Calculated properties

| formula | space group | system | functional | remark | result |
|---|---|---|---|---|---|
| diamond-cubic germanium | Fd-3m | F interstitial defect, at the measured lattice, charge +1, atom: Ge with 1 F at 1.90 Å and 3 Ge at 2.42 to 2.43 Å, 1.9 Å from the defect | PBEsol ΔSCF on r²SCAN geometries | such values missed their lab check; one k-point can split like atoms by about 0.3 eV; less sure, as charge may have moved towards the hole | core-level Ge 2p binding-energy shift (relative to the perfect crystal) 0.79 eV |
| β-Si3N4(0001) with 6.0 NH2 and 6.0 NH per nm² | - | band of the N-H stretch of weakly hydrogen-bonded NH bonded to two Si (one mode per cell) at the reacting site after the step N-MoF5* + NH3 → N-MoF4(NH2)* + HF (earlier: MoF6 binds at N-H and loses F as HF; one surface proton had also moved), 1.5 nm² cell | r²SCAN+rVV10 | not checked against measurements; the product may have lower forms | infrared intensity (per cell, field normal to the surface) 12 km/mol |
| a free-standing (01-12) film of 14 cation layers cut from α (corundum, R-3c) Ga2O3 | - | indexed on a 5.0 × 5.0 × 13.4 Å cell, bare | one-shot HSE06 on r²SCAN+rVV10 orbitals and geometries | this method missed its lab check; the k-mesh can miss a band edge | ionisation energy (from the bulk band edge, mean of both faces) 8.10 eV |
| a free-standing (100) film of 6 cation layers cut from polar orthorhombic (Pca21) HfO2 | - | polar axis c, with 1 × (O replaced by NH) on each face per 25 Å² cell | LDA on r²SCAN+rVV10 geometries | not checked against measurements; sensitive to the arrangement of H | magnitude of the difference between its faces' vacuum levels 0.00 eV |
| ZB indium phosphide | - | pair made of P on the In site and a substitutional Si impurity at the In site, charge +1, Cs symmetry, local vibrational mode: the 3rd highest of 10 found about its light atoms | HSE06 at r²SCAN's lattice | the defect has a further local mode, which wasn't calculated; further local modes may be missing | harmonic wavenumber (64-site cell, one k-point) 402 cm-1 |
| reaction Co(Cp)* + H* → Co* + CpH* on Co(0001) | - | - | RPBE//rev-vdW-DF2 | only an estimate, as no saddle converged | activation barrier from the separately adsorbed reactants 2.07 eV |
| W adatom on freestanding 1H-MoS2 (monolayer) with a triple S-column vacancy around one ring | - | - | HSE06+rVV10 on r²SCAN+rVV10 geometries | not checked against measurements; may not be converged; leaving the opening costs more | barrier to pass through the sheet from where it lands 2.34 eV |
| aqueous cleavage of the Zn-O bond of Zn(OH)(H2O)2-OGa(OH)2(H2O) (a cluster model of an oxide of In, Ga, Zn or Sn, such as IGZO or ITO) by HF with H3O⁺ | - | 3 further explicit waters, etchant at 1 mol/L, its parts already together, a path on which the metal first binds the new group | r²SCAN-D4/SMD//B3LYP-D4 | this method missed its lab check; the metal has fewer neighbors than in many solids, so may react far more easily than its film; the metal may hold too few waters; ωB97M-V's barriers on metals are below measured ones; forms with a further bridge, which can be much lower, were left out | Gibbs energy barrier at 25 °C (largest rise from the reactants or any minimum reached first) 23.9 kJ/mol; log10 of the Eyring rate per bond in s⁻¹ (25 °C, 1 mol/L of preassociated etchant) 8.6 |
| O vacancy near the SiO2/4H-SiC(11-20) interface | - | 4.7 Å into the amorphous SiO2 from interface 2, at a site bonded to 2 Si | HISS | one site in one model; not converged with the cell's size; the same calculation in HSE06 missed its lab check | effective correlation energy U (charge +1) -1.58 eV |
| surface reaction Mo(NH2)F2(ads) + H(ads) → Mo(NH2)F(ads) + HF(ads) on Mo/N-terminated β-Mo2N(001) | - | - | r²SCAN+rVV10//rev-vdW-DF2 | the same calculation in rev-vdW-DF2 missed its lab check | activation barrier from the separately adsorbed reactants 1.74 eV |
| pristine Si(100) in the p(2×2) buckled-dimer reconstruction after an uptake of 6.8 F atoms nm⁻² | - | recoil ejection of SiF from the surface, kick along the outward normal to the group SiF as a whole, which has 3 Si-Si bonds to the surface and whose Si lies 1.51 Å below the highest atom, 1.18 nm² cell at 0 K | DFT (r2SCAN) | on a coarse k-mesh that may miss the band edges | theoretical band gap of the slab (before the kick) 1.44 eV |
| amorphous InGaZnO4 quenched at 270 K/ps | - | Zn atom (neighbours O at 1.88, 1.94 and 2.11 Å; H at 1.67 Å; nearest metal In at 2.98 Å; 1.67 Å from the defect) at interstitial H (charge -1; as H on metal; nearest metals Zn at 1.7 Å, In at 1.8 Å, Ga at 3.0 Å, Zn at 3.0 Å and Ga at 3.5 Å) | LAK ΔSCF on r²SCAN geometries | not checked against measurements; a learned potential made the glass; usually not the lowest form at this charge; without the cell's charged background, about 0.2 eV higher per unit of positive charge | core-level Zn 2p binding-energy shift (relative to its element's mean in the defect-free film) -0.18 eV |